{"compound": "diamond (carbon)", "system": "Ni at a substitutional site, charge -2, spin 1, about C3v symmetry, nucleus: Ni with 4 C at 1.77 to 1.78 Å, part of the defect and with the most spin", "method": "HSE06 hybrid DFT", "remark": "not checked against measurements", "C_Q(⁶¹Ni) [MHz]": -78.3, "asymmetry parameter η": 0.00}